When Hf(NO3)4 adsorbed on a full inhibitor layer of acetic acid (bound by AcOH + OH* → C2H3O2* + H2O; 3.4 per nm²) on a-SiO2 slab with 4.1 surface OH per nm² (1.45 nm² cell) is calculated with r²SCAN+rVV10 (remark: not checked against measurements; one patch of a glass that a learned potential made; the slab has a lower form), the ΔE_ads for the molecularly adsorbed state (negative = stable) is -1.52 eV.